According to revPBE, a slab cut parallel to the (10-11) plane of ordered Mg0.75Cd0.25 (thickness ~7 Å, Hg replacing the outermost Cd atoms) (remark: doubtful: the k-mesh, or the interpolation on it, may be too coarse) has a DOS near E_F (about ±0.2 eV) of 0.354 states/eV per atom.